First-principles data

compound, symmetry, case, theory, remark, result
tetragonal In₂Pt₂Ba, "I4/mmm, no. 139", -, r2SCAN, -, formation energy -0.79 eV per atom
K2SrO2, Pbcn, -, HSE06, -, calculated least direct gap 3.25 eV
monoclinic Mn₈Sb₁₅AsO₃₃, "Pm, no. 6", "neutral oxygen vacancy (V_{O}), at the O-rich extreme", r2SCAN+U, -, formation energy 0.41 eV
triclinic thulium hafnate (Tm₂Hf₂O₇), "P1, no. 1", (10-1)-oriented surface, "HSE06, as a correction to r2SCAN", from the mean of two faces 1.9 eV apart; a learned potential puts a cut that couldn't be used 0.32 J/m² lower; 4f levels left out, electron affinity by HSE06 0.70 eV; ionisation energy by HSE06 6.26 eV
monoclinic In₃₁IrSb₃₂, "Cm, no. 8", -, r2SCAN+rVV10, -, formation energy -0.15 eV per atom
trigonal Nb₂Ti₄S₉, "P-3m1, no. 164", (0001)-oriented surface, r2SCAN+rVV10, -, surface energy 0.19 J/m²
Sc2Zr5S13, P-1, (001) surface, r2SCAN+rVV10, may be polar, surface energy 0.36 J/m²
tetragonal Nb₄SrNa₃O₁₂, "P4₂mc, no. 105", (101)-oriented surface, r2SCAN, -, surface energy 1.24 J/m²
tetragonal Nb₈Ba₃O₁₁F₂, "I4/mmm, no. 139", -, r2SCAN, -, shear modulus 76 GPa; Young's modulus 195 GPa
tetragonal zirconium molybdate (ZrMo₂O₈), "P4/nnc, no. 126", (100)-oriented surface, r2SCAN, -, surface energy 0.36 J/m²
orthorhombic Hf₃Ge₄SbTe, "Cmcm, no. 63", -, r2SCAN, -, mean surface energy of the equilibrium shape 0.75 J/m²; share of the equilibrium shape on its main form of face 54 %; flatness of the equilibrium shape 2.55; elongation of the equilibrium shape 1.07; sphericity of the equilibrium shape 0.79; formation energy of a 5 nm particle -0.425 eV per atom
HoVO4, I41/amd, -, r2SCAN+rVV10, 4f moments left out, net magnetic moment 0.00 μB per atom